compound, space group, theory, net magnetic moment [μB per atom]
ZnC2PH6Cl, No. 14, r2SCAN+rVV10, 0.00
Ag2MgSnS4, No. 10, r2SCAN+rVV10, 0.00
LiPaN2, No. 166, optB86b-vdW, 0.00
KCd2As2, No. 139, PBEsol, 0.00
RbPt4Si3, No. 123, r2SCAN, 0.00
ZnInAlS3, No. 160, r2SCAN, 0.00
Zr3Ni16Ru4P6, No. 8, PBEsol, 0.00
ThNiAsPo2, No. 63, r2SCAN+rVV10, 0.00
β-tellurium(IV) oxide, -, HSE06, 0.00
SbPSe3, No. 143, r2SCAN, 0.00
Rb3InO3, P63/m, r2SCAN+rVV10, 0.00
lunar caustic (AgNO3), No. 15, r2SCAN+rVV10, 0.00
La2ZnO4, I4/mmm, HSE06, 0.00
Y2InGe2, No. 127, r2SCAN, 0.00
Zr3TcOs2, Immm, r2SCAN, 0.00
Li7Tl, Fm-3m, r2SCAN, 0.00